transition-state theory on rev-vdW-DF2//r2SCAN+rVV10 (no better than guessing on published processes) predicts that the initial uptake of tetrakis(tert-butoxo)hafnium with no inhibitor on clean molybdenum (110) versus OH-terminated amorphous HfO2 (6.7 OH/nm²) (precursor partial pressure 10 Pa) (remark: this method missed its lab check on sticking probabilities; first steps on ideal surfaces, not a film's selectivity; one patch of a glass that a learned potential made; this approach missed its lab check on selectivity; uptake on Mo(110) may be too high) has a decadic logarithm of the uptake rate ratio r(Mo(110))/r(HfO2) at 150 °C of 0.0, a decadic logarithm of the uptake rate ratio r(Mo(110))/r(HfO2) at 250 °C of 0.0 and a decadic logarithm of the uptake rate ratio r(Mo(110))/r(HfO2) at 350 °C of 0.3.